Calculated properties

We ran r²SCAN+rVV10 on C12H22N6O10 (space group P-1) and found that its elastic constant C11 is 33.8 GPa, its elastic constant C12 is 12.6 GPa, its elastic constant C13 is 11.2 GPa, its elastic constant C22 is 25.3 GPa, its elastic constant C23 is 8.1 GPa and its elastic constant C33 is 18.0 GPa. We ran r²SCAN+rVV10 on Y2SrTe4 (space group P2/m) and found that its elastic constant C46 is 8.5 GPa. When AgNi4Mg5 (space group P4/mmm) is calculated with DFT (r2SCAN), the elastic constant C11 is 126 GPa, the elastic constant C12 is 65.0 GPa, the elastic constant C13 is 74.3 GPa, the elastic constant C33 is 120 GPa, the elastic constant C44 is 72.0 GPa and the elastic constant C66 is 63.5 GPa. We ran DFT (r2SCAN) on Au2IrSc5 (space group Pbam) and found that its elastic constant C44 is 41.9 GPa, its elastic constant C55 is 42.5 GPa and its elastic constant C66 is 32.1 GPa. We ran DFT (r2SCAN) on Cu2MnGeSe4 (space group Pmn21) and found that its elastic constant C44 is 20.8 GPa, its elastic constant C55 is 20.4 GPa and its elastic constant C66 is 22.1 GPa. When AlFe2Si (space group P4/mmm) is calculated with DFT (r2SCAN), the elastic constant C11 is 383 GPa, the elastic constant C12 is 167 GPa, the elastic constant C13 is 153 GPa, the elastic constant C33 is 383 GPa, the elastic constant C44 is 162 GPa and the elastic constant C66 is 159 GPa. We ran DFT (r2SCAN) on Pd6Mg5As (space group Cmmm) and found that its elastic constant C11 is 177 GPa, its elastic constant C12 is 47.2 GPa, its elastic constant C13 is 103 GPa, its elastic constant C22 is 176 GPa, its elastic constant C23 is 109 GPa and its elastic constant C33 is 119 GPa. When Cr2EuAs2 (space group I4/mmm) is calculated with DFT (r2SCAN), the elastic constant C11 is 110 GPa, the elastic constant C12 is 36.9 GPa, the elastic constant C13 is 43.8 GPa, the elastic constant C33 is 87.0 GPa, the elastic constant C44 is 30.8 GPa and the elastic constant C66 is 35.4 GPa.